DFT results

Compound & Space group & Functional & R(450 nm) [%] & R(550 nm) [%] & R(633 nm) [%] & R(650 nm) [%] \\
\hline
ZrMo$_2$Al$_4$ & I4/mmm, tetragonal & DFT (r2SCAN) & 44 & 50 & 51 & 52 \\